We ran r²SCAN on InGa5As3Sb3 in P3m1 and found that its lowest zone-center optical phonon frequency (negative if imaginary) is 31.99 cm-1.